Calculated properties

CdSnO3 in R32, no. 155; PBE; formation energy: -1.38 eV/atom
MgCdGa in I-4m2, no. 119; PBEsol; formation energy: 0.15 eV/atom
CoZn3 in P42/mnm, no. 136; SevenNet-l3i5 (machine-learned potential); formation energy: -0.07 eV/atom
WSnGe2O8 in P2/m; revTPSS (remark: doubtful: it includes the strain energy of another functional's geometry); formation energy: -1.66 eV/atom
RuMoN in P4/nmm, no. 129; r2SCAN (remark: doubtful: it includes the strain energy of another functional's geometry); formation energy: 0.28 eV/atom
Ag2MnSn in Fm-3m, no. 225; PBE; formation energy: 0.15 eV/atom
SrGd2Ag8Ga3 in C2/m, no. 12; PBE+U; formation energy: -0.30 eV/atom
In5PAs2Sb2 in Imm2; PBEsol (remark: doubtful: it includes the strain energy of another functional's geometry); formation energy: -0.13 eV/atom
Zr2TiMoSi8 in P2, no. 3; PET-OMat-S (machine-learned potential); formation energy: -0.51 eV/atom
NbMoCN in P3m1; r2SCAN (remark: doubtful: it includes the strain energy of another functional's geometry); formation energy: -0.52 eV/atom
TiSiO4 in F-43m; PBEsol; formation energy: -2.95 eV/atom
Ni3AlC in Pm-3m, no. 221; r2SCAN; formation energy: -0.21 eV/atom